{"formula": "ScZrPS", "sg": "P4/mmm", "xc": "r²SCAN", "enthalpy of formation [eV/atom]": -1.78}
{"formula": "AgAuSe", "sg": "Fmmm", "xc": "HSE06", "volume per atom [A^3/atom]": 41.2}
{"formula": "SnNbCl7", "sg": "Cm", "xc": "an independent-particle absorption spectrum (r2SCAN+rVV10, shifted to HSE06's gap)", "refractive-index anisotropy at 589 nm": 0.133, "index of refraction n for 589 nm light": 2.31, "computed energy of the absorption threshold above the fundamental gap [eV]": 0.08}
{"formula": "cubic double perovskite Cs2NaBiF6", "xc": "DD-r2SCANH with spin-orbit coupling", "energy by which the lowest direct gap exceeds the band gap with the DD-r2SCANH functional [eV]": 0.38}
{"formula": "CsSnI2Cl", "sg": "Pnma", "xc": "r2SCAN+rVV10", "volume per atom [A^3/atom]": 38.6}
{"formula": "MgBC", "sg": "P63/mmc", "xc": "r²SCAN", "ρ [g cm⁻³]": 3.01, "cohesive energy [eV/atom]": 5.17, "density of states at the Fermi energy [per eV per atom]": 0.167}
{"formula": "BiCH3Cl2", "sg": "Cm", "xc": "optB86b-vdW", "ρ [g cm⁻³]": 3.63, "energy above the convex hull of competing phases [meV per atom]": 122}
{"formula": "NaSnP", "sg": "P63mc", "xc": "r²SCAN", "low-frequency dielectric constant": 14.1}
{"formula": "Mg5ScAl7Si5N18", "sg": "P1", "xc": "r2SCAN, for one domain at 0 K", "magnitude of d_33 along [001] [pC/N]": 8.7}
{"formula": "Na4AuTl", "sg": "Fmmm", "xc": "r2SCAN, from the optical spectrum", "ħω_p (Drude) [eV]": 3.87}
{"formula": "BaP3", "sg": "C2/m", "xc": "r2SCAN+rVV10", "enthalpy of formation [eV/atom]": -0.85}
{"formula": "SiCN", "sg": "Pbcn", "xc": "r2SCAN+rVV10", "ρ [g cm⁻³]": 2.46, "energy above the convex hull of competing phases [meV per atom]": 284, "cohesive energy [eV/atom]": 6.33}
{"formula": "Cs2HgPdI6", "sg": "I4/mmm", "xc": "r2SCAN+rVV10", "electron DOS mass [m0]": 1.91, "electron effective mass in the lightest direction [m0]": 0.18, "electron effective mass in the heaviest direction [m0]": 2.15, "energy separation to the next conduction band at the CBM [eV]": 1.95, "density of states effective mass of holes m_dh [m0]": 3.06, "minimum eigenvalue of the hole effective-mass tensor [m0]": 0.17}
{"formula": "CaZn2Si2", "sg": "I4/mmm", "xc": "r²SCAN", "volume per atom [A^3/atom]": 17.9}
{"formula": "ScZr2O5Br", "sg": "P21/m", "xc": "HSE06+D3", "computed E_gap [eV]": 3.89}
{"formula": "Ta2MoH2", "sg": "C2", "xc": "PBEsol", "volume per atom [A^3/atom]": 11.2}